Calculated properties

1. BiAg4Ca4Sb3 (Pm): PBEsol0 ΔE_mix vs. Pnma CaAgSb and Pnma CaAgBi 1.122 meV/atom